Calculated properties

With MACE-MPA-0 (machine-learned potential), we obtain for Pt_Zn⁰ (5-fold site) in Y3Pt2Zn9 (C2/m, #12) (28-atom supercell, referenced to the pure elements) a formation energy of -1.15 eV.

Calculations on the (100) surface of LaIrSbO (P4/nmm, #129) (film thickness 10.5 Å) with HSEsol+SOC (remark: doubtful: it includes the strain energy of another functional's geometry) yield a surface energy of 1.15 J/m2.

Calculations on Tl2MnCl2Br4 (I4/mmm) with PBEsol (remark: doubtful) yield a hole mass (harmonic mean over directions) of 0.946 m_e.

With r2SCAN, we obtain for SrPd2As3P (Imm2, #44) a volume of 22.2 Å³/atom.

Calculations on PtAuAg2 (R-3m) with PBEsol yield an elastic Debye temperature of 230.6 K.

With PBEsol, we obtain for Ta3W3C2N4 (P3m1, #156) an elastic constant C33 of 891.6 GPa, an elastic constant C44 of 253.9 GPa and a Poisson's ratio (Hill average) of 0.217.

With HISS, we obtain for the (100) surface of ZrGa2Al (I-4m2, #119) (film thickness 5.8 Å) a density of states within about 0.2 eV of the Fermi level of 0.571 states/eV per atom.

Calculations on Pb10TeSSe8 (P-1, #2) with LAK (remark: doubtful: it includes the strain energy of another functional's geometry) yield a formation energy of -0.67 eV/atom.

Calculations on TiNbAl4 (Pm) with r2SCAN yield a density of 4.349 g/cm³, a mean distance to the nearest neighbour of 2.712 Å, a mean distance from Ti to its 12 nearest neighbours of 2.825 Å and a mean distance from Nb to its 12 nearest neighbours of 2.842 Å.

With HSE06, we obtain for the (010) surface of Fe3CoNi6 (P2_1/m, #11) (film thickness 6.0 Å) a magnetic moment of 1.63 μB/atom.

With r2SCAN, we obtain for a (001)-oriented film of Ti2MoGe2Si4 (thickness ≈ 13 Å, indices referred to the ordered cell, Pt substituted for the outermost Si) a work function of 4.74 eV.

Calculations on a sheet of Ta2TiPt2Se10 (Cm) (1 layer) with r2SCAN+D3(BJ) yield a work function of 5.22 eV.

With PET-OMat-S (machine-learned potential), we obtain for BeZnS2 (Cm, #8) a lowest optical phonon at the zone centre (negative if imaginary) of 82.57 cm⁻¹.

With r2SCAN, we obtain for the (010) surface of FeCo6Ga5 (Cmmm, #65) (film thickness 18.1 Å) a magnetic moment of 0.61 μB/atom.

Calculations on Hf2ZrIn4 (P4/mbm) with r2SCAN yield a density of states within about 0.4 eV of the Fermi level of 0.627 states/eV per atom and an energy of mixing from Hf3In4 and Zr3In4 in the P4/mbm structure of 14.27 meV/atom.

Calculations on Nb_Ti in TiCo2Al2 (I4/mmm, #139) (site fraction 1/5) with PBEsol yield a net spin moment of the cell of 13.08 μB and a largest spin moment on one atom of 1.340 μB.